Compound, Space group, Case, Functional, Result
BiHfSbO₆, "P312, no. 149", -, HSE, calculated minimum direct band gap 3.77 eV; density 8.08 g/cc; formation energy with respect to competing phases 68 meV/atom
CoHfGeTe2, P4/nmm, "double counting: fixed, kelvin: 600", "PBEsol+DMFT at 600 K with a fixed double counting, paramagnetic", "Eg (DMFT, paramagnetic) 0.0 eV; DFT+DMFT mass enhancement factor 1.6; DMFT Sommerfeld coefficient Cel/T per formula unit 14.7 mJ/(mol K²); maximum persistent local magnetic moment along one axis in the paramagnetic state (DMFT) 0.6 μ_B; largest unscreened (instantaneous) local moment along one axis within DMFT 1.59 μ_B"